- reaction CH3C(CH2)C(CH3)CH3* → dmbd* + H* on Al/Ru-terminated RuAl(110), dmbd: 2,3-dimethylbutadiene: harmonic transition-state theory on RPBE//rev-vdW-DF2 log10 of the rate constant of the forward reaction in s⁻¹ at 200 °C 11.3, log10 of the rate constant of the forward reaction in s⁻¹ at 300 °C 11.5, log10 of the rate constant of the forward reaction in s⁻¹ at 400 °C 11.6, log10 of the site-normalized backward rate constant in s⁻¹ at unit coverages, 300 °C 7.4
- clean W(110), ordered monolayer of the thiol C11H25NS (R-SH → RS* + ½ H2, R = 11-aminoundecyl), 4.72 molecules per nm², 1 per cell: rev-vdW-DF2 gauche defect count of the molecular tails 0 per cell, average number of bonds formed with the substrate 3 per molecule, average S(molecule)–W(surface) bond distance 2.50 Å
- Br/ZrN(100) with 2.4 Br atoms nm⁻² adsorbed on the originally clean surface, 0.84 nm² cell: rev-vdW-DF2//r2SCAN+rVV10 electron work function 4.86 eV, work function change upon surface modification 2.14 eV
- ZB indium monophosphide, interstitial Cr atom, in the lowest form on its migration path: r2SCAN meta-GGA (remark: this method missed its lab check) relaxation volume ΔV_rel of the +1 charge state, Fermi energy at the valence band edge 11.2 Å3, relaxation volume of the defect with charge +1, electron chemical potential at the CBM 24.9 Å3
- amorphous phase of In-Ga-Zn-O with 2:1:3 cation stoichiometry, In atom (bonded to 5 O; 3.34 Å from the defect) at interstitial H (charge +1; as a hydroxyl; nearest metals Zn at 2.4 Å, In at 2.5 Å, Zn at 2.7 Å, In at 2.7 Å and Ga at 3.0 Å): HSE06 on r2SCAN geometries (remark: such values missed their lab check, which had only other elements; a learned potential made the glass; includes a lasting rearrangement of the glass) ¹¹⁵In nuclear quadrupole coupling constant (C_Q) -171 MHz
- monoclinic hafnium(IV) oxide, defect pair of an Y substitutional on Hf and an interstitial H atom, charge -1, spin 1/2, about C1 symmetry, nucleus: Hf with 7 O at 2.12 to 2.24 Å and 1 H at 2.33 Å, with the most spin: DD-PBE0 on HSE06 geometries (remark: this charge is never the stable one) spin-up minus spin-down electron count in the atom's Voronoi cell 0.302 electrons
- hydroxylated α-Al2O3(0001) surface with 15.3 bridging OH groups per nm², C atom (in a molecule with no bond to the surface; bonded to 3 H and Si; one of 2 alike) of intact adsorbed SiMe2(NMe2)2, coverage 0.73 per nm²: PBEsol ΔSCF on r2SCAN+rVV10 geometries (remark: its lab check passed, but had no case like this) C 1s core ionization energy (relative to the vacuum level of the surface with no adsorbate, calibrated using one experimental peak) 288.96 eV
- a free-standing (-111) film of 6 cation layers cut from monoclinic (P21/c) HfO2, with 2 H2O taken up on each face, doped with 2 Y for Hf and 1 O vacancy per 44 Å² cell, dopants in the second cation layer: one-shot HSE06 on r2SCAN+rVV10 orbitals and geometries (remark: not checked against measurements) E_sol (from bixbyite Y2O3, releasing m-HfO2) 0.590 eV per Y
- amorphous phase of In-Ga-Zn-O with 1:3:6 cation stoichiometry, Zn atom (neighbours O at 1.92, 1.96, 2.05 and 2.13 Å; nearest metal Zn at 2.59 Å; 3.98 Å from the defect) at interstitial H (charge +1; as a hydroxyl; nearest metals Zn at 2.3 Å, Zn at 2.4 Å, Ga at 2.5 Å, Zn at 2.6 Å and Ga at 2.7 Å): LAK ΔSCF on r2SCAN geometries (remark: not checked against measurements; a learned potential made the glass; without the cell's charged background, about 0.2 eV higher per unit of positive charge) Zn 2p BE shift vs. mean Zn BE of the defect-free film 0.42 eV
- amorphous phase of In-Ga-Zn-O with 2:3:1 cation stoichiometry, In atom (bonded to 5 O; 2.57 Å from the defect) at interstitial H (charge -1; as H on metal; nearest metals In at 1.8 Å, Zn at 1.9 Å, Ga at 2.3 Å, In at 2.6 Å and In at 3.5 Å): r2SCAN meta-GGA (remark: such values missed their lab check, which had only other elements; a learned potential made the glass; usually not the lowest form at this charge; includes a lasting rearrangement of the glass) ¹¹⁵In nuclear quadrupole coupling constant (C_Q) 170 MHz, asymmetry parameter η of the electric field gradient tensor 0.48
- cleavage of the Si–C bond in SiF3-CH3, a molecular model of low-k organosilicate glass, by the F⁻ ion in water, no further explicit waters, etchant at 1 mol/L, associative path: r2SCAN-D4/SMD//B3LYP-D4 (remark: this method missed its lab check; the change with temperature is unreliable; rough, as its top isn't a saddle; B3LYP-D4 and ωB97M-V disagree, so the saddle may be misplaced; with so few waters the barrier may be far off) per-bond log10 TST rate (rate in s⁻¹) for 1 M etchant at T = 80 °C -22.4
- TiN(001)/m-HfO2(010)/TiN(001) stack with 7.5 extra O atoms per nm², interstitial N (in the electrode's outer plane; nearest its centre are N at 0.0 Å, N at 1.4 Å and Ti at 2.0 Å) in a stack: PBEsol on r2SCAN geometries (remark: atoms' shifts narrowly missed their lab check; one small model of the interface; includes a wider rearrangement of the stack) defect-induced N 1s core-level binding energy shift (initial-state approximation, single atom at 3.1 Å from the defect centre, higher-valued of 2 groups there) -0.15 eV, change in initial-state Ti 2p binding energy caused by the defect at one atom 3.1 Å from its centre -0.49 eV, change in initial-state O 1s binding energy caused by the defect at one atom 3.2 Å from its centre -0.26 eV, change in initial-state Ti 2p binding energy caused by the defect at one atom 3.2 Å from its centre 0.13 eV
- polar orthorhombic (Pca21) Hf0.5Zr0.5O2 with Ca on 3.12% of the cation sites and W on 3.12% of the cation sites, stress-free, one quasi-random Hf15Zr15CaWO64 cell, single domain, axis 1 the long one and 3 along the polarization as counted from fluorite: r2SCAN meta-GGA (remark: not checked against measurements) C44 88 GPa, C55 80 GPa, C66 121 GPa
- hexagonal La2O3 (P-3m1), Si on La's site next to Sr on La's site, charge 0, C1 but nearly Cs symmetry, local vibrational mode: the 4th highest of 4: r2SCAN meta-GGA fractional contribution to the kinetic energy of the mode from one oxygen atom located 1.66 Å from the defect silicon 0.30, fractional contribution to the mode's kinetic energy from the larger contributor of 2 oxygen atoms 1.65 Å from the defect's silicon 0.26, fractional contribution of the defect's silicon atom to the kinetic energy of the mode 0.22, proportion of the vibrational mode's kinetic energy carried by an O neighbour 1.65 Å away from the Si of the defect (lesser share of 2 such neighbours) 0.18, inclination to the c axis of the motion of the silicon atom in the defect 12 °
- the reaction SiH2Cl2* → SiHCl2* + H* on Si-terminated tetragonal WSi2(112) precovered with 4.0 N(CH3)2 per nm², 1.24 nm² cell: harmonic transition-state theory on optB88-vdW//rev-vdW-DF2 (remark: the same calculation in rev-vdW-DF2 missed its lab check on clean surfaces' barriers; the barrier may be too high, as the path starts above the reactants' lowest state) log10 of the rate constant of the forward reaction in s⁻¹ at 200 °C 1.1, log10 of the rate constant of the forward reaction in s⁻¹ at 300 °C 2.9, log10 of the rate constant of the forward reaction in s⁻¹ at 400 °C 4.1, log10 of the site-normalized backward rate constant in s⁻¹ at unit coverages, 300 °C -1.0, log10(reaction probability per collision from the gas) at 300 °C, site blocking by the layer ignored -9.4
- the reaction AlH(CH3)2* → AlH(CH3)* + CH3* on Al-terminated Al3Ti(110) precovered with 3.6 N(CH3)2 per nm², 1.4 nm² cell: harmonic transition-state theory on optB88-vdW//rev-vdW-DF2 (remark: the same calculation in rev-vdW-DF2 missed its lab check on clean surfaces' barriers; the layer rearranges into a higher form than its reference, and a lower one may exist; the saddle has no imaginary mode on a rigid slab) log10 of the site-normalized backward rate constant in s⁻¹ at unit coverages, 300 °C 7.5
- H transfer to the surface (SiHCl3* → SiCl3* + H*) on the Si-terminated Mo3Si(110) slab with a preadsorbed Cl layer of 8.9 atoms nm⁻², 1.35 nm² cell: rev-vdW-DF2 (remark: this method missed its lab check on clean surfaces' barriers; the layer rearranges into a higher form than its reference, and a lower one may exist; DFT didn't follow the whole path) barrier height from the adsorbed reactant to the transition state 2.58 eV, TS energy vs. gas-phase reactant 2.28 eV
- clean Cu2O(111) slab, surface O atom (bonded to 3 Cu, and to Si of the adsorbate; 0.1 Å above the adsorbate-free surface's top heavy atom) beside reacted Si(nPr)Cl3 (split into C3H7Cl2Si (on Cu and O) and Cl (on Cu)), coverage 0.81 per nm²: r2SCAN ΔSCF on r2SCAN+rVV10 geometries (remark: its lab check passed, but had no case like this; another termination may be more stable; the surface is metastable, as it has a lower form; includes a rearrangement of the slab; other products may be lower) O 1s core ionization energy (relative to the vacuum level of the surface with no adsorbate, calibrated using one experimental peak) 537.14 eV, O 1s binding energy shift relative to the substrate peak 1.40 eV, initial-state contribution to the substrate-referenced oxygen 1s binding-energy shift 0.63 eV, final-state relaxation term in BE(O 1s) − BE(substrate O 1s) 0.77 eV
- molybdenum monophosphide (P-6m2), interstitial C atom, another low site, C next to 1 P and 3 Mo, host P displaced off the lattice sites, 0.95 Å from the nearest ideal P site: r2SCAN meta-GGA lowest of the three local vibrational mode energies of C (host atoms fixed) 77 meV, second-lowest of the three local vibrational mode energies of C (host atoms fixed) 77 meV, vibrational quantum hν of C in a rigid host (stiffest of three modes) 121 meV
- hydroxylated α-cristobalite SiO2(101) (single silanols, 4.9 OH/nm²), band of the O-H stretch of weakly hydrogen-bonded OH bonded to Si (the higher in wavenumber of 2 such; 2 modes per cell) at the reacting site before the step O-H* + SiH3(NiPr2) → O-SiH3* + HNiPr2, 1.6 nm² cell: rev-vdW-DF2 (remark: not checked against measurements) infrared intensity I⊥ (per cell, field perpendicular to the surface plane) 6.0 km/mol
- supported Zn_6 cluster on 1L HfS2 (1T polytype), lowest form found, unreacted with the surface: r2SCAN+rVV10 (remark: this method missed its lab check; a larger cell may hold a lower, longer shape) binding energy per atom relative to isolated adatoms (positive = bound) 0.65 eV, E_(N−1) + E1 − EN (adsorbed clusters and isolated adatom) 0.86 eV, per-atom energy with the bulk metal as zero 0.86 eV, energy released per atom on forming the adsorbed cluster from free gas-phase atoms (positive if exothermic) 0.83 eV, dissociation energy into adsorbed 4-atom and 2-atom clusters 1.09 eV, dissociation energy into adsorbed 3-atom and 3-atom clusters 0.62 eV
- gaseous SnMe3(NCO), name: (isocyanato)trimethyltin: binary-encounter-Bethe (BEB) theory on G0W0 levels//ωB97X-D3(BJ) (remark: not checked against measurements) peak position of the electron-impact ionization cross section 74 eV
- zinc-blende AlP (F-43m), interstitial H, charge -1, no free-carrier scattering, 1e20 defects/cm³: r2SCAN + T-matrix and Boltzmann transport (remark: this method missed its lab check on dopants that give free carriers; the defect's scattering is probably a little low) phononic thermal conductivity kph at 200 K 68.4 W m⁻¹ K⁻¹, phononic thermal conductivity kph at 400 K 38.5 W m⁻¹ K⁻¹, phononic thermal conductivity kph at 600 K 27.2 W m⁻¹ K⁻¹
- elemental ruthenium (P63/mmc), ordered alloy with manganese at a site fraction x = 1/16 on the ruthenium sublattice, neutral Ru15Mn cell of symmetry P-6m2, in tension along [0001], other stresses relaxed: r2SCAN meta-GGA transverse strain along [2-1-10] at 11.2% tensile strain -1.8 %, transverse strain along [2-1-10] at 12.5% tensile strain -2.1 %, transverse strain along [2-1-10] at 15% tensile strain -2.5 %, transverse strain along [2-1-10] at 17.5% tensile strain -2.8 %
- amorphous phase of In-Ga-Zn-O with 5:1:3 cation stoichiometry, O atom (bonded to 3 In and 1 Ga; to 2 In and 1 Ga without the defect; 3.03 Å from the defect) at interstitial H (charge -1; as H on metal; nearest metals Zn at 1.7 Å, In at 1.9 Å, Zn at 2.5 Å, Ga at 2.9 Å and In at 3.2 Å): HSE06 on r2SCAN geometries (remark: such values missed their lab check; a learned potential made the glass; usually not the lowest form at this charge) ¹⁷O NMR quadrupolar coupling parameter C_Q 4.09 MHz
- amorphous In-Ga-Zn oxide (In:Ga:Zn = 4:1:1), H atom (neighbours Zn at 1.75 Å (which has 4 O), Ga at 1.80 Å (4 O), In at 2.40 Å (4 O); nearest O at 2.52 and 2.55 Å) at an O vacancy with one H 3.5 Å away (charge 0; as H on metal; the missing O was bonded to 2 In, 1 Ga and 1 Zn; the metals nearest to the vacant site are Zn at 1.9 Å, In at 1.9 Å, Zn at 2.7 Å, In at 2.7 Å and In at 3.5 Å): r2SCAN meta-GGA (remark: not checked against measurements; a learned potential made the glass; it may ionize in a larger cell; this form is never the stable one in HSE06) isotropic part of the ¹H hyperfine tensor 39.1 MHz, ¹H A-tensor principal value (smallest by absolute value) 37.6 MHz, ¹H hyperfine interaction along the principal axis of second-strongest coupling 37.8 MHz, principal value of A(¹H) with the largest magnitude 41.9 MHz
- reaction HfCp2N* → HfCpN* + (Cp)* on Hf/N-terminated HfN(100): optB88-vdW//rev-vdW-DF2 (remark: the same calculation in rev-vdW-DF2 missed its lab check; an adsorbate's ring lies on the surface, and has nearly left its metal) barrier height from the adsorbed reactant to the transition state 0.33 eV
- ZrCl4 on AlN(0001) with the top Al atoms 75% OH- and 25% H2O-covered, coverage 1.00 per nm², intact: rev-vdW-DF2//r2SCAN+rVV10 (remark: not checked against measurements; partly dissociated, with a bond stretched by over 18%; the slab has an unscreened polarization field; the surface is metastable, as it has a lower form; a bond of the surface opens) adsorption energy (negative if bound) -1.83 eV
- the gas-phase oxidative addition Rh(hfac)(CO)2 + CH3OH → RhH(CH3O)(hfac)(CO)2, hfac: hexafluoroacetylacetonate: transition-state theory with Eckart tunneling on r2SCAN-D4//ωB97X-D3(BJ) (remark: the same calculation in ωB97M-V missed its lab check on rates; may be far slower at low pressure) common logarithm of the high-pressure limiting rate coefficient in cm³ molecule⁻¹ s⁻¹ at 100 °C -34.0, common logarithm of the high-pressure limiting rate coefficient in cm³ molecule⁻¹ s⁻¹ at 200 °C -29.9, common logarithm of the high-pressure limiting rate coefficient in cm³ molecule⁻¹ s⁻¹ at 300 °C -27.2, common logarithm of the high-pressure limiting rate coefficient in cm³ molecule⁻¹ s⁻¹ at 400 °C -25.2
- CH3CH2OH(ads) → CH3CH2O(ads) + H(ads) on Rh(111) at a F precoverage of 9.9 nm⁻², 1.01 nm² cell: harmonic transition-state theory on RPBE//rev-vdW-DF2 (remark: the barrier may be too high, as the path starts above the reactants' lowest state) log10 of the rate constant of the forward reaction in s⁻¹ at 200 °C -8.2, log10 of the rate constant of the forward reaction in s⁻¹ at 300 °C -4.4, log10 of the rate constant of the forward reaction in s⁻¹ at 400 °C -1.7, log10 of the site-normalized backward rate constant in s⁻¹ at unit coverages, 300 °C 4.4, log10(reaction probability per collision from the gas) at 300 °C, site blocking by the layer ignored -15.5
- W(NtBu)2(NMe2)2 adsorbed on fluorinated rutile SnO2(110), with 4.7 terminal F and 4.7 bridging F per nm², coverage 0.58 per nm², intact: r2SCAN+rVV10 (remark: not checked against measurements; the gap nearly closes, so it's sensitive to the cell and method; depends on the slab's thickness) adsorption energy (negative if bound) -1.88 eV
- Si2N2O (Cmc21), Cr on Si's site, charge +1, spin 1/2, about C1 symmetry, nucleus: O with 1 Si at 1.65 Å and 1 Cr at 1.70 Å, 1.7 Å from the atom with the most spin: HSE06 hybrid DFT isotropic hyperfine parameter a for ¹⁷O 3.11 MHz, A_dip(¹⁷O) (A∥ = A_iso + 2A_dip) -6.13 MHz, nuclear quadrupole coupling constant of ¹⁷O -4.07 MHz, ηQ 0.37, spin-up minus spin-down electron count in the atom's Voronoi cell 0.012 electrons, PAW-sphere s spin population of the atom -0.001 electrons